Calculations on a (110)-oriented B2 RhGa surface [No. 221] (film 10.6 angstroms in thickness) with DFT-PBEsol yield a work function of 4.94 eV.

Calculations on the (100) surface of TiCo2Al [Imm2] (7.7 Å film) with DFT-PBEsol yield a mean distance to the nearest neighbour of 2.400 Å, a distance between the film's outermost nuclei of 6.443 Å and a shortest distance between two atoms of 2.352 Å.

Calculations on Nb2Sn3S7Se3 [Cm] with DFT-r2SCAN (remark: doubtful: it includes the strain energy of another functional's geometry) yield a formation energy of -0.69 eV per atom.

Calculations on Br substituting for S (site 6 of 7) in a sheet of Hf5S7Se3 (1 in 14) with DFT-HSE06 (remark: doubtful) yield a net spin moment of the cell of 0.000 μB and a largest spin moment on one atom of 0.066 μB.

With DFT-r2SCAN, we obtain for a Sc-for-Ag substitution (Sc_{Ag}) in chalcopyrite AgAlTe₂ (sublattice concentration 1/10) a substitution energy of 0.21 eV.

With DFT-r2SCAN, we obtain for a (112̄0)-oriented Al1 Bi2 Ga1 surface [No. 160] (film 4.5 angstroms in thickness) a mean distance to the nearest neighbour of 2.711 Å, a distance between the film's outermost nuclei of 2.896 Å and a shortest distance between two atoms of 2.706 Å.

Calculations on a (0001)-oriented Al3 Ti4 surface [No. 176] (film 6.7 angstroms in thickness) with DFT-r2SCAN yield a surface energy of 1.90 J/m².

With DFT-PBEsol, we obtain for a thin film exposing the (001) face of Mg1 Ru6 V5 (approximately 13 Å thick, {110} in cubic notation, with nickel replacing the outermost ruthenium) a net magnetic moment of 0.23 μB per atom.

With r2SCAN+D3(BJ), we obtain for an isolated sheet of Hf1 Se8 Zr3 [No. 166] (N = 3 layers) an ionization potential of 5.92 eV.

With DFT-r2SCAN, we obtain for Ag1 Cs3 F4 [No. 71] a mean electron effective mass of 0.65 electron masses.

Calculations on SrAuAs [P-6m2] with MACE-MPA-0 (machine-learned potential) yield a volume of 25.9 Å³ per atom.

With DFT-r2SCAN, we obtain for a Na-for-Zr substitution (Na_{Zr}) (14-fold site) in Bi2 Ru1 Zr6 [No. 157] (sublattice concentration 1/18) a substitution energy of 1.65 eV.

With DFT-PBEsol, we obtain for Ba1 Ge1 Mg1 [No. 62] a shear modulus (Hill average) of 23.91 GPa, a Young's modulus (Hill average) of 58.96 GPa, a highest zone-centre vibration of the computed cell of 235.1 cm⁻¹, a Poisson's ratio (Hill average) of 0.233, a longitudinal speed of sound in a polycrystal of 3.820 km/s and a transverse speed of sound in a polycrystal of 2.254 km/s.

Calculations on an Au-for-Hf substitution (Au_{Hf}) in Hf2 S1 [No. 194] (sublattice concentration 1/16) with DFT-PBEsol yield a density of states within about 0.4 eV of the Fermi level of 0.481 states/eV per atom.

With r2SCAN+rVV10, we obtain for an isolated sheet of Cr2 Pd1 Te6 [No. 162] (N = 2 layers) a calculated band gap of 0.00 eV.

With MVS, we obtain for Cu3 Nb1 Ni1 Pt1 [No. 160] (remark: doubtful: the average over energy may be far from the value at the Fermi level itself, and can even change the other way) a density of states within about 0.4 eV of the Fermi level of 0.495 states/eV per atom.

With DFT-r2SCAN, we obtain for CsRbCuAuCl6 [I-4m2] (remark: doubtful: two programs disagree under PBEsol) a reflectance at 589 nm of 11.66 % and an extinction coefficient at 589 nm of 0.738.

With HSE12s+SOC, we obtain for the (11-20) surface of RbNaHg2Br6 [R-3] (14.2 Å film) (remark: doubtful: the cells may differ in a second way, such as a distortion that only some of them made, so their differences needn't come from the stated change) a calculated smallest direct gap of 3.618 eV.

With optPBE-vdW, we obtain for a (110)-oriented Au1 Ni3 Zn2 surface [No. 123] (film 5.9 angstroms in thickness) a density of states within about 0.2 eV of the Fermi level of 0.683 states/eV per atom.

Calculations on Cs₂AgFeCl₆ double perovskite with AM05 (remark: not the ground state; doubtful: the smearing may have much effect on the result) yield a net magnetic moment of 0.49 μB per atom.

Calculations on TaZn8 [I4/mmm] with r2SCAN+SOC yield a density of states within about 0.2 eV of the Fermi level of 0.381 states/eV per atom.

Calculations on a neutral He interstitial (Heᵢ) in Au5 Ge3 Sr4 [No. 8] (36-site supercell, all Δμ = 0 relative to the elemental phases) with MACE-MPA-0 (machine-learned potential) yield a formation energy of 0.36 eV.

Calculations on a (100)-oriented Ag1 Cd2 Ga1 O4 surface [No. 121] (film 7.7 angstroms in thickness) with DFT (LDA) yield an ionization potential of 6.96 eV.

Calculations on a neutral Te interstitial (Teᵢ) in Au1 La1 S1 Te1 [No. 57] (32-site supercell, all Δμ = 0 relative to the elemental phases) with DFT-HSE06 (remark: doubtful: it includes the strain energy of another functional's geometry) yield a formation energy of 2.37 eV.